Computed values

Crystal & Space group & Case & Theory & Remark & Result \\
\hline
gaseous c-Si6H12 & - & name: cyclohexasilane & PBE0-D3(BJ)//ωB97X-D3(BJ) & not checked against measurements & anion vertical electron detachment energy (VEDE) 1.26 eV \\
180° domain wall on the (100) plane in tetragonal PbTiO$_3$ & - & under -1% biaxial strain in the plane normal to the polar axis & HSE06 on r2SCAN+rVV10 geometries & not checked against measurements & calculated energy gap (of a single domain, on the supercell's k-mesh) 2.95 eV; calculated energy gap (with the walls, on the supercell's k-mesh) 2.94 eV; E$_{VBM}$ − E$_{VBM}$(single domain) -0.05 eV; change in conduction band minimum from the single-domain value -0.07 eV \\
Ge-I & - & $\mathrm{C_{i}}$ defect, spin state with total moment 0 μB for defect charge 0 and 1 μB for defect charge -1 & hybrid DFT (HSE06) & the spin is unsure & total mass-weighted distortion ΔQ (0/-1) 9.10 amu^½ Å; ΔR$_{max}$ between charge states 0 and -1 0.67 Å \\
wurtzite AlN & P63mc & interstitial H, in its lowest form at each charge & DFT (r2SCAN) & not checked against measurements & lowest of the three principal elastic dipole components, charge +1, Fermi level pinned to the VBM (positive = lattice dilation) 3.5 eV; middle of the three eigenvalues of the elastic dipole P, charge state q = +1, Fermi level pinned at the VBM, P > 0 for expansion 3.5 eV; P$_{max}$(q = +1, E$_F$ = E$_{VBM}$), largest eigenvalue of the elastic dipole tensor (positive = expansion) 13.5 eV \\
hydroxylated monoclinic ZrO$_2$ ($\bar{1}$11) surface with a bridging OH density of 4.5 nm⁻² & - & reaction O-H* + Mo(MeCp)(CO)2(NO) → O-Mo(CO)2(NO)* + MeCpH (Mo(MeCp)(CO)2(NO) = dicarbonyl(methylcyclopentadienyl)(nitrosyl)molybdenum), 1.33 nm² supercell, gas pressure 10 Pa & transition-state theory on HSE06-D3(BJ)//r2SCAN+rVV10 & r2SCAN+rVV10 missed its lab check on sticking probabilities; with estimated vibrations & Arrhenius activation energy of the surface reaction starting from the adsorbed state at 250 °C 1.00 eV; log10 of the surface reaction rate constant relative to the adsorbed state, k in s⁻¹, T = 250 °C 3.5; decadic logarithm of the reverse reaction rate constant, k in s⁻¹, at 250 °C 11.2; log10 γ (γ = reaction probability per collision) at 250 °C -4.7 \\
monoclinic (P21/c) ZrO2 with Sc on 6.25% of the cation sites and compensating vacancies on 1.56% of the O sites & - & clamped to the polar phase's (001) plane at -3% biaxial strain, in its own lowest orientation, one quasi-random Zr30Sc2O63 cell & DFT-LDA & not checked against measurements & ΔE relative to the polar Pca2_1 film -24.3 meV per formula unit \\
amorphous InGaZnO4 of low density (5.24 g/cm³) & - & H atom (of a hydroxyl; nearest O at 0.997 and 1.76 Å; its O has Ga at 1.86 Å (which has 4 O), Ga at 1.93 Å (4 O)) at interstitial H (charge +1; as a hydroxyl; nearest metals Ga at 2.4 Å, Ga at 2.5 Å, Zn at 2.9 Å, Zn at 3.1 Å and Ga at 3.2 Å) & LAK on r2SCAN geometries & such values missed their lab check, which had only other elements; a learned potential made the glass & ²H QCC (C_Q) 0.201 MHz; EFG asymmetry parameter η 0.14 \\
TiN(001)/m-HfO$_2$(010)/TiN(001) stack with 7.5 extra O atoms per nm² & - & F on O's site (1.6 Å into the monoclinic HfO2(010) from the electrode's outer plane; nearest its centre are F at 0.0 Å, Ti at 2.0 Å and Hf at 2.0 Å) in a stack & PBEsol on r2SCAN geometries & atoms' shifts narrowly missed their lab check; one small model of the interface & Ti 2p ΔBE due to the defect (initial state, single atom, r = 2.0 Å from the defect centre) 0.08 eV; Hf 4f ΔBE due to the defect (initial state, single atom, r = 2.0 Å from the defect centre) 0.37 eV; O 1s ΔBE due to the defect (initial state, single atom, r = 2.5 Å from the defect centre) 0.16 eV; O 1s ΔBE due to the defect (initial state, single atom, r = 2.6 Å from the defect centre) 0.04 eV; N 1s ΔBE due to the defect (initial state, single atom, r = 2.6 Å from the defect centre) 0.08 eV; O 1s ΔBE due to the defect (initial state, single atom, r = 2.7 Å from the defect centre) 0.03 eV \\
HfN & Fm-3m & randomly placed Ti atoms on Hf sites, 12.0 per 100 lattice sites, or 24% of the Hf sites & DFT (PBEsol) & - & typical spacing from one titanium atom to the closest other titanium atom 3.04 Å; typical interatomic distance from titanium to the closest hafnium atom 3.06 Å; typical interatomic distance from titanium to the closest nitrogen atom 2.16 Å; typical spacing from one hafnium atom to the closest other hafnium atom 3.10 Å; typical interatomic distance from hafnium to the closest nitrogen atom 2.20 Å; typical spacing from one nitrogen atom to the closest other nitrogen atom 3.10 Å \\
amorphous LaAlO3 & - & reaction La-O + HF → La-F + H-O of one molecule with one La-O bond, at one 2.5 Å bond picked as typical, with the attacked La bonded to 8 O, and the leaving O to 1 Al and 3 La at angles of 92°, 98° and 104° to the bond & rev-vdW-DF2 on r2SCAN+rVV10 geometries & the same calculation in r2SCAN+rVV10 missed its lab check on reaction energies; a learned potential made the glass; other bonds change too; the search is unsure in glasses with a metal; the molecule falls apart with no barrier & Δ$_r$E relative to the infinitely separated molecule and glass, negative if exoergic -0.92 eV \\
clean TiN(100) surface & - & S atom (bonded to H and C, and to Ti of the surface) of intact adsorbed BuSH, surface coverage 0.86 nm⁻² & PBEsol ΔSCF on r2SCAN+rVV10 geometries & its lab check passed, but had no case like this & S 2p3/2 core-level binding energy relative to E$_F$ (calibrated against one experimental peak) 164.31 eV \\
Rh_Zr substitutional defect in amorphous Ni$_{50}$Zr$_{50}$ & - & mean value over the sites sampled & PBEsol on r2SCAN geometries & the same calculation in r2SCAN missed its lab check; a learned potential made the glass; only 1 site gave a value; sites were chosen for an easy hop of the host's atom & relative activation energy for vacancy hopping vs Zr (barrier difference less binding) 0.80 eV \\